Computed values

Compound; Space group; Case; Functional; Remark; Result
CdHgS2; Pmc21; (010) surface, 14.3 Å film; PBEsol+D3(BJ); -; IP 5.87 eV
Na2PbGeSe4; Cm; neutral Pb-on-Se antisite (site 2 of 3), 32-atom cell; SG4; -; "theoretical largest eigenvalue gap in the neighborhood of the Fermi level 0.421 eV; theoretical gap between the highest occupied and lowest unoccupied levels 0.421 eV"
orthorhombic strontium hafnium oxide; No. 63; Ir_Sr defect (4-fold site), 1 out of 8; PBEsol; doubtful: two programs disagree under PBEsol; largest local spin magnetic moment μ_spin 1.889 μB
orthorhombic selenious anhydride; No. 19; Sb_Se defect, 1 out of 8; mTASK; -; "net magnetic moment of the simulation cell (spin only) 0.998 μB; largest local spin magnetic moment μ_spin 0.287 μB"